DFT results

Cd$_2$MgS$_4$Zn (P3m1); mBJ; electron effective mass m*: 0.33 m_e
Bi$_2$Ge$_2$STe$_4$ (R3m); r2SCAN+rVV10; electron effective mass m*: 0.23 m_e
defect chalcopyrite mercury gallium selenide (I-4), biaxially strained by -2% in the (110) plane; WC; electron effective mass m*: 0.11 m_e
GaIn$_2$Se$_3$ (C2/m); DFT-PBE; electron effective mass m*: 0.19 m_e
Pb$_6$S$_5$Se (C2/m), biaxially strained by +1.5% in the (010) plane; DFT-PBEsol (remark: doubtful: the gap is so narrow that the bands may be inverted); electron effective mass m*: 0.14 m_e
Ba3HfTi2O9 (P4/mmm); DFT-r2SCAN; electron effective mass m*: 0.69 m_e
ClCsI$_2$Sn (Pmmm); DFT-PBE; electron effective mass m*: 0.78 m_e
Ru2Ge3 (P-4c2), +1.5% biaxial strain in the (001) plane, other dimensions held; DFT (LDA) (remark: doubtful: the gap is so narrow that the bands may be inverted); electron effective mass m*: 2.22 m_e
AlInSb$_2$ (Cm); DFT-PBEsol; electron effective mass m*: 0.04 m_e
HgZnF4 (Cmmm); DFT (LDA); electron effective mass m*: 0.39 m_e
As2S3 (P-1); DFT (LDA); electron effective mass m*: 0.56 m_e
AgBiI4 (Imma), +3% shear strain between [100] and [001]; vdW-DF (remark: doubtful); electron effective mass m*: 0.45 m_e